Simulation summary

When the reaction Ti(N(CH3)2)2(NH3)Cl2* → Ti(N(CH3)2)2Cl2* + NH3* on N/Ti-terminated TiN(100) is calculated with harmonic transition-state theory on rev-vdW-DF2 (remark: this method missed its lab check on barriers), the log10 of the forward rate constant in s⁻¹ (200 °C) is 0.5, the log10 of the forward rate constant in s⁻¹ (300 °C) is 2.8, the log10 of the forward rate constant in s⁻¹ (400 °C) is 4.4 and the log10 of the backward rate constant in s⁻¹ (300 °C, per site at unit coverages) is 3.1.

We ran r2SCAN meta-GGA on an O atom (bonded to 1 In and 3 Zn; 3.61 Å from the defect) at interstitial H (charge -1; as a hydroxyl; nearest metals Zn at 2.5 Å, Zn at 2.6 Å, Zn at 2.7 Å, In at 2.8 Å and Zn at 3.0 Å) in amorphous In-Zn-O with In:Zn = 1:1 (remark: such values missed their lab check; a learned potential made the glass; it may ionize in a larger cell; metals trap two of the electrons, and in HSE06 such forms are almost never as stable as charge +1; includes a lasting rearrangement of the glass; the sign means little, as η is near 1) and found that its quadrupole coupling C_Q of ¹⁷O is -2.08 MHz and its field-gradient asymmetry η is 0.91.

When Ba incorporated on the Si sublattice in 4H-CSi [P6<sub>3</sub>mc, #186] (at the 2a Wyckoff position with 4 C nearest neighbours, average distance 1.88 Å) is calculated with HSE06 hybrid DFT, the distance from the Ba atom to its nearest neighbour, C (charge -1) is 2.39 Å, the displacement of the Ba atom from the lattice site (charge -1) is 0.15 Å, the distance from the Ba atom to its nearest neighbour, C (charge -2) is 2.41 Å and the displacement of the Ba atom from the lattice site (charge -2) is 0.08 Å.

When adsorbed I2 on Al-terminated Al<sub>3</sub>Ta(110) is calculated with r2SCAN+rVV10//rev-vdW-DF2 (remark: the same calculation in rev-vdW-DF2 missed its lab check on binding energies; some starts fell apart, so it may be short-lived), the harmonic free energy of adsorption at 10 Pa (200 °C) is -0.35 eV, the harmonic free energy of adsorption at 10 Pa (300 °C) is -0.12 eV and the harmonic free energy of adsorption at 10 Pa (400 °C) is 0.11 eV.

We ran HSE06//r2SCAN+rVV10 on initially clean Si(100)-p(2×2) with buckled dimers after adsorption of 1.7 HCl molecules per nm² (in-plane supercell area: 1.18 nm2) (remark: r2SCAN+rVV10 missed its lab check on level shifts) and found that its highest occupied level of the slab (relative to vacuum) is -5.70 eV and its lowest unoccupied level of the slab (relative to vacuum) is -4.62 eV.

When the gas-phase reaction MoF6 + Si(CH3)(OSiH3)3 → Mo(CH3)F5 + SiF(OSiH3)3 (second reactant: a molecular model of a methyl; surface modeled: a low-k organosilicate) is calculated with ωB97X-D3(BJ), the reaction entropy at 298 K and 1 bar is 19.1 J/(mol K) and the zero-point contribution to the reaction enthalpy is 2.6 kJ/mol.

When the SiF<sub>3</sub>CH<sub>3</sub> adsorbate on a tetragonal MoSi<sub>2</sub>(112) slab with Si termination and a pre-existing F adlayer of 14.5 atoms nm⁻² (periodic surface cell of 1.24 square nanometres) is calculated with rev-vdW-DF2 (remark: the surface itself rearranges; the layer rearranges into a lower form than its reference; an adsorbed state may be short-lived; may include a further rebuilding of the surface), the C-H bond length within the adsorbate is 1.10 Å, the C-Si bond length within the adsorbate is 1.83 Å and the longest Si-F bond length within the adsorbate is 1.61 Å.

We ran DFT-LDA on Hf<sub>0.5</sub>Zr<sub>0.5</sub>O<sub>2</sub>:Mg (Pca2₁, 3.12% cation-site substitution, 1.56% of O sites vacant for charge balance) (biaxially strained (-3%) (001) film, single Zr<sub>16</sub>Hf<sub>15</sub>MgO<sub>63</sub> SQS, coherent polarization reversal through the tetragonal structure) (remark: the same calculation in r2SCAN+rVV10 missed its lab check; real films switch at far lower fields) and found that its intrinsic coercive field from the path's steepest slope (forward) is 10.3 MV/cm and its intrinsic coercive field from the path's steepest slope (backward) is 9.2 MV/cm.

We ran r2SCAN meta-GGA on (Mg, W) co-doped monoclinic ZrO<sub>2</sub> (P21/c) with 3.12% Mg and 3.12% W on the cation sites (cell and ions relaxed to zero stress, single Zr<sub>30</sub>MgWO<sub>64</sub> SQS cell) (remark: not checked against measurements) and found that its theoretical band gap (counting any defect levels) is 2.8 eV.

When the reaction [C2H3O2]* + Mo(cht)(CO)3 → [C2H3O2]Mo(cht)(CO)2* + CO (Mo(cht)(CO)3 = tricarbonyl(cycloheptatriene)molybdenum) at a full inhibitor layer of acetic acid (bound by AcOH + OH* → C2H3O2* + H2O; 3.4 per nm²), less one molecule per cell, on a-SiO<sub>2</sub> with an OH site density of 4.1 sites/nm² (1.45 nm² periodic slab model) is calculated with rev-vdW-DF2//r2SCAN+rVV10 (remark: not checked against measurements; an unconfirmed saddle; one patch of a glass that a learned potential made; the slab has a lower form), the transition-state energy (relative to the separated reactants) is 0.96 eV and the activation barrier (from the adsorbed state) is 1.65 eV.

When the reaction acac* + H2O* → Hacac* + OH* on Ru(10-15) (Hacac: acetylacetone (enol), acac: acetylacetonate) is calculated with harmonic transition-state theory on r2SCAN+rVV10//rev-vdW-DF2 (remark: the same calculation in rev-vdW-DF2 missed its lab check on barriers), the log10 of the forward rate constant in s⁻¹ (200 °C, per site at unit coverages) is 6.9, the log10 of the forward rate constant in s⁻¹ (300 °C, per site at unit coverages) is 7.7, the log10 of the forward rate constant in s⁻¹ (400 °C, per site at unit coverages) is 8.2 and the log10 of the backward rate constant in s⁻¹ (300 °C, per site at unit coverages) is 6.8.

We ran PBE0-D3(BJ)//ωB97X-D3(BJ) on the gas-phase dissociative electron attachment e⁻ + MoCl5(NHMe2) → MoCl5⁻ + HNMe2 (remark: not checked against measurements) and found that its thermochemical threshold energy at 0 K is -2.95 eV.

When an In atom (with a share of the trapped electrons; neighbours O at 2.12, 2.22, 2.24, 2.27 and 2.61 Å; nearest metal In at 2.79 Å; 5.37 Å from the defect) at an O vacancy holding one H (charge -1; as H on metal; the missing O was bonded to 3 In and 1 Ga; nearest metals Ga at 1.6 Å, In at 2.3 Å, In at 2.6 Å, In at 3.0 Å and In at 3.6 Å) in amorphous In-Ga oxide (In:Ga = 3:1) is calculated with LAK ΔSCF on r2SCAN geometries (remark: not checked against measurements; a learned potential made the glass; it may ionize in a larger cell; metals trap two of the electrons, and in HSE06 such forms are almost never as stable as charge +1; without the cell's charged background, about 0.2 eV higher per unit of positive charge), the core-level In 3d binding-energy shift (relative to its element's mean in the defect-free film) is -0.50 eV.

When the gas-phase reaction V(OH)4 → V(OH)3 + OH is calculated with a collision-limit estimate on PBE0-D3(BJ) (remark: not checked against measurements), the log10 of an upper bound on the high-pressure rate constant in s⁻¹ (200 °C) is -21.9, the log10 of an upper bound on the high-pressure rate constant in s⁻¹ (300 °C) is -14.7 and the log10 of an upper bound on the high-pressure rate constant in s⁻¹ (400 °C) is -9.7.

When (1,3-cyclohexadiene)(p-cymene)ruthenium adsorbed on a full inhibitor layer of acetic acid (bound by AcOH + NH2* → C2H3O2* + NH3; 4.3 per nm²), less one molecule per cell, on amorphous Si3N4 with 4.3 NH2 and 4.3 NH per nm² (1.16 nm² cell) is calculated with transition-state theory on rev-vdW-DF2//r2SCAN+rVV10 (remark: not checked against measurements; one patch of a glass that a learned potential made; the slab has a lower form; with estimated vibrations), the Arrhenius activation energy of molecular desorption (250 °C) is 0.76 eV, the log10 of the rate constant of molecular desorption in s⁻¹ (150 °C) is 9.8, the log10 of the rate constant of molecular desorption in s⁻¹ (250 °C) is 11.6 and the log10 of the rate constant of molecular desorption in s⁻¹ (350 °C) is 12.7.

We ran HSE06 hybrid DFT on a N interstitial in GaInO<sub>4</sub>Zn [R3m, #160] and found that its distance from the N atom to its nearest neighbour, O (charge +3) is 1.22 Å, its distance from the N atom to its nearest neighbour, O (charge +2) is 1.32 Å, its distance from the N atom to its nearest neighbour, O (charge +1) is 1.24 Å and its distance from the N atom to its nearest neighbour, O (charge 0) is 1.33 Å.

We ran r2SCAN meta-GGA on Mg on Ga's site near the interface of amorphous Al2O3 on amorphous InGaZnO4 (2.3 Å into the amorphous InGaZnO4 from interface 1) (remark: one site in one model; a metastable level in HSE06; the glass itself may hold the carrier; the same calculation in HSE06 missed its lab check) and found that its transition level above valence band of amorphous InGaZnO4 (0/-1) is 0.28 eV.

We ran HSE06 hybrid DFT on w-BeO:Zn with Zn at 4.17% of cation sites (cell and ions relaxed to zero stress, single Be<sub>46</sub>Zn<sub>2</sub>O<sub>48</sub> SQS cell) (remark: not checked against measurements) and found that its lattice constant a is 2.709 Å and its lattice constant c is 4.397 Å.

When the aqueous cleavage of the Si-N bond of Si(NH2)2F-NHSiH3 (a cluster model of silicon nitride) by water (helped by acetic acid) (3 further explicit waters, etchant at 1 mol/L, associative path) is calculated with LC-ωPBE-D3(BJ)/SMD//B3LYP-D4 (remark: this method missed its lab check), the Gibbs energy of the reactant complex relative to the separated reactants (25 °C) is 11.2 kJ/mol, the Gibbs energy of the first transition state relative to the separated reactants (Si-O forms, 25 °C) is 26.8 kJ/mol, the Gibbs energy of the first intermediate relative to the separated reactants (adduct, 25 °C) is -6.1 kJ/mol, the Gibbs energy of the second intermediate relative to the separated reactants (adduct, 25 °C) is -27.9 kJ/mol, the Gibbs energy of the third transition state relative to the separated reactants (H transfer, 25 °C) is -15.1 kJ/mol and the Gibbs energy of the third intermediate relative to the separated reactants (adduct, 25 °C) is -28.1 kJ/mol.

We ran scalar-relativistic MP2 on an isolated system of one neutral thallium atom and one neutral bismuth atom (classical trajectories on the repulsive branch of the lowest potential curve found, at the stated c.m. energy) (remark: not checked against measurements) and found that its momentum-transfer cross section (at 100 eV) is 6.32 Å² and its momentum-transfer cross section (at 300 eV) is 4.28 Å².

We ran HSE06 hybrid DFT on Si dangling bond with two N and one O back bonds near the Si(001)/Si<sub>2</sub>N<sub>2</sub>O interface (3.4 Å into the amorphous Si2N2O from interface 2, total charge 0, reaction: Si-H + H2O → Si-OH + H2) (remark: one path at one site in one model; not checked against measurements) and found that its energy of the initial state relative to the neutral passivated site alone and H2O in the gas is 0.54 eV, its energy of the transition state relative to the neutral passivated site alone and H2O in the gas is 2.43 eV and its energy of the final state relative to the neutral passivated site alone and H2O in the gas is 0.10 eV.

When WF<sub>6</sub> adsorbate on a clean NiAl(110) substrate (coverage 1.08 per nm², reacted: split into WF5 (on Al and Ni) and F (on Al), 1 W-F bond opened) is calculated with r2SCAN+rVV10 (remark: this method missed its lab check; other products may be lower), the reactive adsorption energy from the gas (negative if exothermic) is -1.83 eV.

When an O vacancy with 2 N in place of 2 O beside it near the interface of amorphous Al2O3 on amorphous In3GaZn2O8 (0.4 Å into the amorphous In3GaZn2O8 from interface 1) is calculated with r2SCAN meta-GGA (remark: one site in one model; a lower structure may be missing; an unsure charge correction; not checked against measurements), the passivation reaction energy (negative if exothermic) exchanging atoms with N2 molecules and O2 molecules (Fermi level at mid-gap of amorphous In3GaZn2O8) is 7.97 eV.

We ran r2SCAN ΔSCF on r2SCAN+rVV10 geometries on a Si atom (bonded to 3 H and N) of intact adsorbed SiH3(NEt2) on clean RuAl(110) surface (adsorbed at a surface density of 1.00 × 10¹⁴ per cm²) (remark: its lab check passed, but had no case like this; at best metastable, as a reacted form is lower; the hole is probably overscreened in this small cell; a charge-transfer final state, so the main line may lie higher) and found that its core-level Si 2p3/2 binding energy (from the Fermi level, calibrated to one measured line) is 101.32 eV.